Computed values

When Zn_{Ir} in A15 Nb₃Ir (1 out of 8) is calculated with HSE06, the energy of substitution is 2.4 eV.
When monoclinic K₆Na₆BiSb₃ (potassium sodium bismuth antimonide) in Cm, monoclinic is calculated with WC (remark: doubtful: it includes the strain energy of another functional's geometry), the mixing energy relative to K₃Na₃Bi₂ and K₃Na₃Sb₂ in the P3m1 structure is -0.170 meV atom⁻¹.